| compound | space group | functional | remark | heat of formation [eV atom⁻¹] |
|---|---|---|---|---|
| WSn₂S₄Se₂ | P3m1, no. 156 | BEEF-vdW | - | -0.2 |
| Hf2TiFe4Ge4 | Immm | MACE-MPA-0 (machine-learned potential) | - | -0.4 |
| MoNi₃Si₅ | P3m1, no. 156 | LDA | doubtful: it includes the strain energy of another functional's geometry | -0.4 |
| Pd₃WSe₅ | R3, no. 146 | r²SCAN-L | - | 0.0 |